DFT results

r²SCAN predicts that VS (vanadium monosulfide) (space group P1) has a bulk modulus of 84 GPa.